Simulation summary

pristine Cu(111), surface Cu atom (bonded to 9 Cu, and to I of the adsorbate; level with the adsorbate-free surface's top heavy atom; one of 6 alike) beside reacted I2 (split into 2 × I (on Cu)), surface coverage 1.14 nm⁻² by RPBE ΔSCF on r²SCAN+rVV10 geometries (remark: its lab check passed, but had no case like this; other products may be lower) => binding energy E_b of the copper 2p3/2 level with respect to the Fermi energy after calibration to one experimental line 932.70 eV, Cu 2p3/2 binding energy shift relative to the substrate peak -0.11 eV